Crystal  Case  Functional  Remark  Result
single-silanol-terminated (101) surface of α-cristobalite SiO₂ with a hydroxyl density of 4.9 nm⁻²  etch step (*O)3Si(OCH3) + HCl(g) → (*O)2SiCl(OCH3) + *OH (HCl breaking the Si-O back bond), 1.63 nm² cell  HSE06-D3(BJ)//r2SCAN+rVV10 with a CCSD(T) cluster correction  not checked against measurements  ΔE_ads prior to reaction (< 0 when bound) -0.35 eV; energy of reaction (infinitely separated reactants to product) 0.95 eV
Si(111):H (1 H per top Si)  etch step (*Si)GeHCl2 + HCl(g) → *SiH + GeHCl3(g) (HCl breaking the last Ge-Si back bond), 1.15 nm² cell  HSE06-D3(BJ)//r2SCAN+rVV10 with a CCSD(T) cluster correction  not checked against measurements  ΔE_ads prior to reaction (< 0 when bound) -0.23 eV; energy of reaction for infinitely separated reactants and products 0.10 eV; final-state energy relative to the separated reactants (products still adsorbed) -0.25 eV; E_des of the gaseous product 0.35 eV